- surface step WO2Cl2* + H* → WO2Cl* + HCl* on the (110) face of tungsten: r2SCAN+rVV10//rev-vdW-DF2 (remark: this method puts whole depositions too far uphill; a pose with a barely broken bond is lower) ΔEr (each adsorbed species calculated separately) 1.86 eV
- thermal ALD of Mo on Mo(110) from MoI4, then SiH(CH3)3, doses: 10 Pa for 2 s then 100 Pa for 10 s, with 5 s purges: a mean-field microkinetic model on rev-vdW-DF2 (worse than guessing on published processes) (remark: this model missed its lab check; saturation is unsure, as dense layers rebuild the surface; no growth of Mo, with solid C favoured; that may be false, as this functional puts deposition too far uphill) net areal density of Mo atoms added per cycle at 100 °C 0.00 atoms/nm², net areal density of Mo atoms added per cycle at 200 °C 0.00 atoms/nm², net areal density of Mo atoms added per cycle at 300 °C 0.00 atoms/nm²
- planar-constrained hexagonal h-Al0.67Sc0.33N with 25% of the cations replaced by Ga, stress-free, one quasi-random Al20Sc16Ga12N48 cell: r2SCAN+rVV10 (remark: not checked against measurements) energy difference from the wurtzite phase, E − E_wurtzite 136.2 meV per formula unit
- the gas-phase dissociative ionization e⁻ + TaCl2(OEt) → TaCl2⁺ + OEt + 2 e⁻: r2SCAN-D4//ωB97X-D3(BJ) (remark: not checked against measurements; a structure keeps a stray imaginary mode) thermochemical threshold at 0 K 12.62 eV
- Ge-doped GaN (P63mc, 2.78% of N sites substituted, 1.2×10²¹ cm⁻³), periodic array of neutral dopants, at the undoped r2SCAN lattice, no spin-orbit coupling: r2SCAN (remark: not checked against measurements; the valence band edge is ill-defined) computed mean energy of the second-lowest majority-spin impurity band in the gap (above the valence band edge) 0.81 eV, computed bottom of the second-lowest majority-spin impurity band in the gap (above the valence band edge) 0.69 eV, computed top of the second-lowest majority-spin impurity band in the gap (above the valence band edge) 1.06 eV, filling of the second-lowest majority-spin impurity band in the gap 100 %, share on Ge of the second-lowest majority-spin impurity band in the gap 28 %, proportion of the second-lowest in-gap impurity band localised on the neighbours of Ge (majority spin) 23 %
- bare (001)-oriented monoclinic HfO2 surface, ordered monolayer of the thiol C6H6S (R-SH → RS* + H*, R = phenyl, H* on a surface anion), 2.53 molecules per nm², 2 per cell: rev-vdW-DF2 (remark: this kind of calculation missed its lab check; such changes were mostly too negative; includes a rearrangement of the surface) ΔΦ (vacuum level shift, no band bending) -0.72 eV
- monoclinic zirconium oxide (#14), Te_{O}, on the O site with 3 Zr neighbours at a mean 2.09 Å, net spin 1 μB at charge +3 and 0 μB at charge +2, in a metastable form at charge +3: r2SCAN (remark: it has rearranged away from the named sites; one charge is never the lowest (negative U); the host also self-traps holes; such barriers missed their lab check, and real ones can be far lower) classical h⁺ capture barrier (CCD curve crossing, q_initial = +2) 0.09 eV, non-radiative hole-capture barrier by Marcus theory, starting from charge state +2 0.06 eV
- fragmentation of an isolated P(CF3)3 molecule into P(CF3)2⁻ and CF3 upon electron attachment: B2GP-PLYP-D3(BJ)//ωB97X-D3(BJ) (remark: not checked against measurements) thermochemical threshold at 0 K 0.08 eV
- short-circuited Mo(110)/Hf0.5Zr0.5O2(001)/Mo(110) capacitor with a polar Pca2_1 film, 8 cation planes thick, ordered alloy, bcc Mo strained to fit the film, abrupt single-domain model, polarization counted from cubic fluorite, with 1/2 F added for each outermost cation at its top interface, polarized away from the top interface: r2SCAN+rVV10 (remark: not checked against measurements; includes any change in the interface's reconstruction) energy change from the stoichiometric interface (relative to F2 at 0 K, uncorrected) -4.33 eV per F added
- gaseous HfCpF, name: (cyclopentadienyl)fluorohafnium: binary-encounter-Bethe (BEB) theory on Hartree-Fock orbitals with an ωB97M-V threshold (remark: not checked against measurements; its ionization threshold is unsure; Hartree-Fock's electronic state may differ from DFT's; spin-contaminated) kiz (Maxwellian, Te = 2 eV) 1.5e-15 m³/s, kiz (Maxwellian, Te = 3 eV) 7.3e-15 m³/s, kiz (Maxwellian, Te = 5 eV) 3.2e-14 m³/s, kiz (Maxwellian, Te = 10 eV) 1.3e-13 m³/s
- amorphous Al2O3 with 7.2 OH per nm², C atom (in C12H33HfN4; bonded to 3 H and C; 3.8 Å above the adsorbate-free surface's top heavy atom; one of 3 alike) of reacted Hf(NEtMe)4 (turned into C12H33HfN4 (with H from the slab, on O)), coverage 0.45 per nm²: PBEsol ΔSCF on r2SCAN+rVV10 geometries (remark: not checked against measurements; one small patch, and a learned potential made the glass; the surface is metastable, as it has a lower form; other products may be lower) C 1s BE shift referenced to C attached to 3 H and one C in TEMAHf vapor -0.05 eV
- bare Cu(111), ordered monolayer of the phosphonic acid C11H23O3P (R-PO(OH)2 → RPO3H* + ½ H2, R = undec-10-enyl): r2SCAN+rVV10 on rev-vdW-DF2 geometries (remark: this kind of calculation missed its lab check) most stable coverage by energy per molecule (among 3.64, 4.55 and 5.21) 3.64 molecules/nm²
- amorphous InGaZnO4 quenched at 3 K/ps, O atom (bonded to 1 In, 1 Ga and 1 Zn at 1.83 to 2.08 Å), defect-free, quenched sample 2: r2SCAN (remark: such values missed their lab check; a learned potential made the glass) ¹⁷O NMR quadrupolar coupling parameter C_Q 4.56 MHz, electric-field-gradient (EFG) asymmetry η 0.28
- a-TiO2 with a surface OH coverage of 4.1 per nm², reaction [C2H3O2]* + Ru(tmm)(CO)3 → [C2H3O2]Ru(tmm)(CO)2* + CO (Ru(tmm)(CO)3 = tricarbonyl(trimethylenemethane)ruthenium) at a full inhibitor layer of acetic acid (bound by AcOH + OH* → C2H3O2* + H2O; 4.1 per nm²), 1.46 nm² cell: optB88-vdW//r2SCAN+rVV10 (remark: not checked against measurements; an unconfirmed saddle; one patch of a glass that a learned potential made) energy of the transition state with respect to the separated reactants 0.90 eV, energy barrier with respect to the adsorbed state 1.88 eV
- rearranged form of bare β-Si3N4(0001), recoil ejection of N from the surface, kick 50° from the outward normal at a random open azimuth to the N atom, which has 2 N-Si bonds to the surface and is outermost, 1.50 nm² cell at 0 K, one trajectory after a recoil of 10.76 eV: r2SCAN molecular dynamics restoring force on the nitrogen atom at t = 6.85 fs 3.26 eV/Å, restoring force on the nitrogen atom at t = 15.08 fs 4.00 eV/Å, restoring force on the nitrogen atom at t = 28.74 fs 1.33 eV/Å, restoring force on the nitrogen atom at t = 53.35 fs 0.13 eV/Å
- amorphous form of Ga2O3, O vacancy holding one H (charge 0; as H on metal; the missing O was bonded to 3 Ga; nearest metals Ga at 1.7 Å, Ga at 1.9 Å, Ga at 2.5 Å, Ga at 3.3 Å and Ga at 3.3 Å): LAK on r2SCAN geometries (remark: not checked against measurements; a learned potential made the glass; this form is never the stable one in HSE06) standard deviation of the complete electron paramagnetic resonance line shape from hyperfine coupling to indium, gallium and hydrogen nuclei 168.0 mT, root-mean-square width of the entire electron spin resonance spectrum arising from indium, gallium and hydrogen hyperfine interactions (neglecting the nucleus that broadens it most) 15.2 mT, spin participation ratio (as a fraction of a cell of about 180 atoms) 0.020
- V(110) substrate with a pseudomorphic Ni coating: r2SCAN+rVV10 (remark: this method missed its lab check on wetting; the program warned about an electronic state; the slab's magnetism may be an artefact) differential formation energy per atom of monolayer 1, unstrained bulk metal reference (wetting if negative) -0.38 eV, γ(1 ML/substrate) − γ(bare substrate), with μ_metal = E_bulk -0.98 J m⁻², adsorption energy per atom of the first monolayer, free-atom reference (positive = exothermic) 5.23 eV
- SiGe (F-43m) at a substitutional P doping level of 3.7×10²⁰ cm⁻³ (Si-site dopant fraction x = 1.56%), ordered alloy, periodic array of neutral dopants, at the undoped r2SCAN lattice, no spin-orbit coupling: TASK on r2SCAN geometries (remark: not checked against measurements) electron–dopant scattering potential (rms matrix element × cell volume) for states 0.57 Å⁻¹ apart and 0.04 eV from the band edge 20 eV Å³
- subsurface oxygen occupying an interstitial position in Si-terminated tetragonal MoSi2(112), 1.2 O atoms/nm², most stable site up to 2.15 Å deep: BEEF-vdW on rescaled rev-vdW-DF2 geometries (remark: the same calculation in rev-vdW-DF2 missed its lab check on pure metals) absorption energy (O referenced to gas-phase H2O − H2, negative = exothermic) 1.83 eV, E − E(O on surface) 2.67 eV
- gas-phase dissociative ionization e⁻ + Bi(vinyl) → Bi + C2H3⁺ + 2 e⁻: r2SCAN-D4//ωB97X-D3(BJ) (remark: not checked against measurements) thermochemical threshold at 0 K 10.80 eV
- silicon oxycarbide (amorphous, 9 at% C, 0 at% H, model formula Si42C10O64), one HF molecule, at one cell's lowest site, centred 2.61 Å from the nearest atom of the undisturbed glass, closest contact H to O 1.69 Å: r2SCAN on r2SCAN+rVV10 geometries (remark: not checked against measurements; the glass is a bond-switching model; for the intact gas, which may also react with the glass) ΔE_sol (free gas → dissolved state, negative if exothermic) -0.38 eV
- reaction NiHF(g) + e⁻ → NiF⁻(g) + H(g): ωB97M-V//ωB97X-D3(BJ) (remark: not checked against measurements; a ground state's spin is unsure; an electronic state is unsure) thermochemical threshold at 0 K 1.33 eV
- bare Pt(111) surface, tetrakis(dimethylamido)hafnium adsorbed on a full inhibitor layer of butanethiol (bound by BuSH → C4H9S* + ½ H2; 5.4 per nm²), 1.67 nm² cell: r2SCAN+rVV10 (remark: not checked against measurements) ΔE_ads for the molecularly adsorbed state (negative = stable) -0.62 eV
- reaction Mo((CH3)3CN)(N(CH3)2)* → Mo((CH3)3CN)* + N(CH3)2* on Si-terminated Mo3Si(110): rev-vdW-DF2 (remark: this method missed its lab check) energy barrier for the surface reaction from the adsorbed initial state 1.01 eV